MoCo2 (space group Immm)
functional: AM05
magnetic moment: 0.30 μB/atom

Fe5Sn (space group P-3m1)
functional: MS2
magnetic moment: 2.06 μB/atom

lanthanum nickel oxide (LaNiO2) (space group No. 123)
functional: PBEsol
magnetic moment: 0.00 μB/atom

CuMg2As2O8 (space group No. 2)
functional: LDA+U
magnetic moment: 0.08 μB/atom